DFT results

compound  symmetry  case  functional  remark  result
Ni$_{3}$Co$_{3}$Si$_{4}$  Pmm2, No. 25  neutral vacant Si site (VSi) (site 2 of 4), 30-atom cell, from the pure elements  GAM  doubtful: it includes the strain energy of another functional's geometry  formation energy E$_{f}$ 3.29 eV
La2Rh3Ge  P63/mmc  (10-10) surface, 4.9 Å film  HSE06  -  computed energy gap 0.00 eV
Al$_{8}$La$_{3}$Sr  P3m1, No. 156  -  rSCAN  -  average DOS within approximately ±0.4 eV of the Fermi level 0.572 states/eV per atom
Ta5Nb3C8  R-3m  O substituting for C (site 1 of 4), 4.17% O  r2SCAN  -  a-axis length 3.165 Å; cell length c 62.01 Å; average distance from the impurity site to the 6 nearest atoms 2.398 Å; change in average atomic volume 0.348 %
Mg7Y3Ru  P63/mmc  Ta substituting for Y, 1 in 12  PBEsol  -  average DOS within approximately ±0.4 eV of the Fermi level 0.658 states/eV per atom
Nb$_{2}$HgTl$_{5}$S$_{8}$  C2, No. 5  close pair  r2SCANh  -  computed largest gap near E$_{F}$ 2.052 eV; computed energy separation between the highest filled and lowest empty states 2.052 eV
Hf3Zr2S2Se8  -  P substituting for Se (site 4 of 8) in a sheet, 12.5% P  HSE06  doubtful: the k-mesh, or the interpolation on it, may be too coarse  WF 6.19 eV
Sn$_{2}$Y$_{2}$La$_{2}$O  I4/mmm, No. 139  neutral vacant Sn site (VSn), 35-atom cell  SCAN+rVV10  -  average DOS within approximately ±0.4 eV of the Fermi level 0.812 states/eV per atom
Al$_{2}$ZnPt$_{3}$Zr$_{3}$  Amm2, No. 38  (010) surface, 6.1 Å film  r2SCAN  -  WF 3.76 eV
RuFe$_{23}$Si$_{4}$  R3m, No. 160  -  r2SCAN  -  average DOS within approximately ±0.4 eV of the Fermi level 0.589 states/eV per atom; spin polarization ratio near the Fermi energy -35.30 %; maximum spin magnetic moment on a single atom 2.752 Bohr magnetons
Al$_{2}$In$_{5}$P$_{7}$  P1, No. 1  Si incorporated on the In sublattice (SiIn) (site 2 of 5), 1 in 10  HSE06  -  computed largest gap near E$_{F}$ 1.967 eV; computed energy separation between the highest filled and lowest empty states 0.000 eV
MgS (magnesium sulfide)  P6$_{3}$mc, No. 186  -  LDA  -  computed largest gap near E$_{F}$ 3.033 eV; computed energy separation between the highest filled and lowest empty states 3.033 eV
Ga2SeSTe  Cc, no. 9  -  SG4  -  m$_{h}$* (harmonic average over directions) 0.456 m₀; modulus of rigidity (Hill average) 18.08 GPa; modulus of elasticity (Hill average) 43.58 GPa; maximum zone-centre phonon frequency ω$_{max}$ of the modelled cell 353.0 cm⁻¹; excess enthalpy over a mechanical mixture of I41md Ga$_{2}$Se$_{2}$Te and I41md Ga$_{2}$S$_{2}$Te -0.135 meV per atom; Poisson's ratio ν$_{H}$ in the Hill approximation 0.206
Mn3ReAu4Ga8  Fmm2  -  PBEsol  -  average DOS within approximately ±0.4 eV of the Fermi level 0.466 states/eV per atom; spin polarization ratio near the Fermi energy -15.14 %; maximum spin magnetic moment on a single atom 2.901 Bohr magnetons; excess enthalpy over a mechanical mixture of Pmma MnAuGa$_{2}$ and Pmma ReAuGa$_{2}$ -11.49 meV per atom
In$_{3}$Pt$_{2}$Ca$_{3}$  P$\bar{6}$2m, No. 189  (10$\bar{1}$0) surface, 12.7 Å film  optB88-vdW  -  WF 3.21 eV
GaIn$_{3}$As$_{4}$  P$\bar{4}$m2, No. 115  Sn incorporated on the In sublattice (SnIn) (site 3 of 3), 1 in 12  LDA  doubtful: it includes the strain energy of another functional's geometry  substitution energy E$_{sub}$ 0.77 eV
In$_{2}$CoSc$_{3}$  P4/mmm, No. 123  (110) surface, 6.7 Å film  r2SCAN  -  net magnetization 0.06 Bohr magnetons per atom
ZnMgO$_{2}$  P$\bar{4}$m2, No. 115  (100) surface, 11.3 Å film  PBEsol+D3(BJ)  -  EA 3.74 eV
CaBiS2Cl  C2/m  (100) surface, 13.2 Å film  WC  -  EA 4.17 eV
YGeS  P4/nmm  (101) surface, 10.3 Å film  HISS+SOC  -  WF 4.33 eV
TiV2WSi8  P2  neutral V vacancy (10-fold site), 36-atom cell  HSE06  -  average DOS within approximately ±0.4 eV of the Fermi level 0.259 states/eV per atom
haradaite (VSrSi$_{2}$O$_{7}$)  -  P incorporated on the O sublattice ($\mathrm{P_{O}}$) (site 4 of 4), 1 in 28  r2SCAN+rVV10  doubtful: it includes the strain energy of another functional's geometry  substitution energy E$_{sub}$ 6.95 eV
B1 titanium carbide  -  -  r2SCAN  -  average DOS within approximately ±0.4 eV of the Fermi level 0.139 states/eV per atom
TeSePtS$_{6}$  Cm, No. 8  -  HSE06+D3  -  theoretical density 4.753 g/cm3; mean nearest-neighbor separation 2.387 Å; a-axis length 11.97 Å; unit cell dimension b 3.543 Å; cell length c 10.86 Å; lattice angle β of the conventional cell 115.7 deg